DFT results

At the r2SCAN ΔSCF on HSE06 geometries level, a Si atom (bonded to 4 O at 1.59 to 1.64 Å; 5.4 Å into the amorphous SiO2 from the interface) in a stack of SiO2/Si(111) stack (remark: atoms' shifts narrowly missed their lab check; one small model of the interface; the frozen core made Si's shifts 12% too large in test molecules; includes this model's interface dipole) shows a Si 2p core-level shift with respect to the mean binding energy in the silicon interior of 4.18 eV.